Simulation summary

Li3As (P63/mmc), neutral As vacancy, 24-atom cell, As-rich by r²SCAN -> formation energy 4.30 eV
PdPS (P2<sub>1</sub>3), neutral Pd antisite on the S site (Pd<sub>S</sub>), 24-atom simulation cell, with respect to the elemental phases by r²SCAN -> formation energy 1.43 eV
InGa5As4Sb2 (P3m1), neutral As-on-Ga antisite (site 2 of 5), 36-atom cell, from the pure elements by r²SCAN (remark: doubtful) -> formation energy 1.86 eV
InAgRbCl<sub>6</sub> (C2), neutral native Ag interstitial (Ag<sub>i</sub>), 27-atom simulation cell, with respect to the elemental phases by HSE06 (remark: doubtful: it includes the strain energy of another functional's geometry) -> formation energy -1.37 eV
Zr<sub>5</sub>Sb<sub>3</sub> (P6<sub>3</sub>/mcm), neutral Zr vacancy (V<sub>Zr</sub>) (5-fold site), supercell size: 32 atoms, chemical potential limit: Zr-rich by r²SCAN-L (remark: doubtful: it includes the strain energy of another functional's geometry) -> formation energy 0.83 eV
Rh<sub>5</sub>Sc<sub>6</sub>Ge (Immm), neutral Ge antisite on the Rh site (Ge<sub>Rh</sub>) (site 3 of 3), 24-atom simulation cell, with respect to the elemental phases by SevenNet-0 (machine-learned potential) -> formation energy 0.68 eV
ordered Si<sub>1.5</sub>Ge<sub>0.5</sub>C (C222), neutral C vacancy (V<sub>C</sub>) (site 2 of 3), 24-atom simulation cell, with respect to the elemental phases by optB88-vdW (remark: doubtful: it includes the strain energy of another functional's geometry) -> formation energy 0.50 eV
MgY3Rh8 (Cm), neutral Rh-on-Y antisite (next to 3 Mg, 12 Rh and 1 Y), 36-atom cell, from the pure elements by r²SCAN+SOC (remark: doubtful: it includes the strain energy of another functional's geometry) -> formation energy 3.15 eV
Cu<sub>5</sub>Ti (F-43m), neutral Ti antisite on the Cu site (Ti<sub>Cu</sub>) (16-fold site), supercell size: 24 atoms, chemical potential limit: Cu-rich by SevenNet-0 (machine-learned potential) -> formation energy -0.13 eV
InZn<sub>2</sub>Au<sub>2</sub> (P4/mbm), neutral Au antisite on the In site (Au<sub>In</sub>), 30-atom simulation cell, with respect to the elemental phases by optPBE-vdW (remark: doubtful: it includes the strain energy of another functional's geometry) -> formation energy -0.34 eV
AgAl6 (R-3m), neutral Al vacancy (site 3 of 3), 28-atom cell, Ag-rich by PET-MAD-S 1.6 (machine-learned potential) -> formation energy 0.73 eV
Sn<sub>2</sub>YMg (P4/mmm), neutral Mg vacancy (V<sub>Mg</sub>), 32-atom simulation cell, with respect to the elemental phases by GGA-PBEsol -> formation energy 0.81 eV
Sr3Al11 (Immm), neutral Al vacancy (5-fold site), 42-atom cell, Al-rich by LDA (remark: doubtful: it includes the strain energy of another functional's geometry) -> formation energy 1.04 eV
Pb<sub>2</sub>SrCs<sub>2</sub>Se<sub>4</sub> (C2/m), neutral Se vacancy (V<sub>Se</sub>) (7-fold site), 27-atom simulation cell, with respect to the elemental phases by HSE06 (remark: doubtful: it includes the strain energy of another functional's geometry) -> formation energy 2.65 eV
SnGa<sub>4</sub>Pd<sub>3</sub>Ba<sub>2</sub> (C222), neutral Ga vacancy (V<sub>Ga</sub>) (site 1 of 3), 30-atom simulation cell, with respect to the elemental phases by GGA-PBEsol -> formation energy 1.47 eV
Al<sub>2</sub>Ni<sub>2</sub>PtRu (P4mm), neutral Pt antisite on the Al site (Pt<sub>Al</sub>) (8-fold site), 24-atom simulation cell, with respect to the elemental phases by GGA-PBEsol -> formation energy 0.87 eV
In<sub>2</sub>Ru (P4/mmm), neutral Ru vacancy (V<sub>Ru</sub>), supercell size: 24 atoms, chemical potential limit: In-rich by HSE06 (remark: doubtful: it includes the strain energy of another functional's geometry) -> formation energy 0.03 eV
Ga<sub>2</sub>Ni<sub>4</sub>TiSc (P-6m2), neutral Sc vacancy (V<sub>Sc</sub>), 32-atom simulation cell, with respect to the elemental phases by WC (remark: doubtful: it includes the strain energy of another functional's geometry) -> formation energy 4.58 eV
Cu<sub>2</sub>Au<sub>5</sub>Mn (Pbam), neutral Mn vacancy (V<sub>Mn</sub>), 32-atom simulation cell, with respect to the elemental phases by SevenNet-l3i5 (machine-learned potential) -> formation energy 0.49 eV
Ga<sub>3</sub>B<sub>5</sub>N<sub>4</sub>As<sub>4</sub> (Cm), neutral Ga antisite on the As site (Ga<sub>As</sub>) (site 3 of 4), 32-atom simulation cell, with respect to the elemental phases by rev-vdW-DF2 (remark: doubtful: it includes the strain energy of another functional's geometry) -> formation energy 0.95 eV
CrPO5 (Cc), neutral P-on-Cr antisite, 28-atom cell, from the pure elements by r²SCAN+rVV10 -> formation energy 0.92 eV
GaIr<sub>6</sub>Ru (P4/mmm), neutral B interstitial defect (B<sub>i</sub>), 32-atom simulation cell, with respect to the elemental phases by r²SCAN+D3(BJ)+SOC -> formation energy 0.55 eV
CuF<sub>3</sub> (Im-3), neutral native F interstitial (F<sub>i</sub>), supercell size: 32 atoms, chemical potential limit: F-rich by GGA-PBEsol (remark: doubtful: the cells may differ in a second way, such as a distortion that only some of them made, so their differences needn't come from the stated change) -> formation energy 1.65 eV
PtRh<sub>3</sub> (P6<sub>3</sub>/mmc), neutral Rh antisite on the Pt site (Rh<sub>Pt</sub>), supercell size: 24 atoms, chemical potential limit: Pt-rich by r²SCAN -> formation energy -0.04 eV
BiCr<sub>4</sub>Se<sub>8</sub> (R-3m), neutral Se vacancy (V<sub>Se</sub>) (site 1 of 2), 26-atom simulation cell, with respect to the elemental phases by GGA-PBEsol -> formation energy 1.39 eV
Cu<sub>3</sub>MnTe<sub>4</sub> (P-43m), neutral Cu vacancy (V<sub>Cu</sub>), 32-atom simulation cell, with respect to the elemental phases by GGA-PBEsol -> formation energy 0.57 eV
MoVNb<sub>2</sub> (Fm-3m), neutral Nb antisite on the Mo site (Nb<sub>Mo</sub>), 32-atom simulation cell, with respect to the elemental phases by OFR2 (remark: doubtful: it includes the strain energy of another functional's geometry) -> formation energy 0.34 eV
Al<sub>2</sub>Ga<sub>6</sub>P<sub>3</sub>As<sub>5</sub> (Pm), neutral As vacancy (V<sub>As</sub>) (site 2 of 5), 32-atom simulation cell, with respect to the elemental phases by r²SCAN -> formation energy 4.01 eV
In<sub>6</sub>AuPd<sub>5</sub> (P2/m), neutral Au antisite on the Pd site (Au<sub>Pd</sub>) (site 1 of 3), 24-atom simulation cell, with respect to the elemental phases by GGA-PBEsol -> formation energy 0.91 eV
Y<sub>8</sub>C<sub>3</sub>Se<sub>4</sub>O (R-3m), neutral native Se interstitial (Se<sub>i</sub>), 32-atom simulation cell, with respect to the elemental phases by GGA-PBEsol -> formation energy 0.77 eV
Sc<sub>5</sub>GeSe<sub>5</sub> (P-1), neutral Ge antisite on the Sc site (Ge<sub>Sc</sub>) (site 3 of 3), 33-atom simulation cell, with respect to the elemental phases by HSE06 (remark: doubtful: it includes the strain energy of another functional's geometry) -> formation energy 3.87 eV
MgZnBi, neutral Mg-on-Zn antisite in a sheet, 24-atom cell, from the pure elements by r²SCAN -> formation energy -0.14 eV